a learned potential, which relaxed it where DFT didn't run on S₁₃Sb₆Tl₇ in No. 148 finished: volume, as a learned potential alone relaxes it = 25.05 Å³ per atom, formation energy, as a learned potential alone relaxes it = -0.329 eV per atom, energy above rivals, as a learned potential alone relaxes it = 32 meV per atom
a learned potential, which relaxed it where DFT didn't run on H₃Rh in No. 71 finished: volume, as a learned potential alone relaxes it = 6.54 Å³ per atom, formation energy, as a learned potential alone relaxes it = 0.099 eV per atom, energy above rivals, as a learned potential alone relaxes it = 109 meV per atom
a learned potential, which relaxed it where DFT didn't run on B₂Ba₃Fe₃O₁₂ in No. 189 finished: volume, as a learned potential alone relaxes it = 12.17 Å³ per atom, formation energy, as a learned potential alone relaxes it = -2.296 eV per atom, energy above rivals, as a learned potential alone relaxes it = 120 meV per atom
a learned potential, which relaxed it where DFT didn't run on CoF₆KNi in No. 47 finished: volume, as a learned potential alone relaxes it = 13.23 Å³ per atom, formation energy, as a learned potential alone relaxes it = -2.374 eV per atom, energy above rivals, as a learned potential alone relaxes it = 50 meV per atom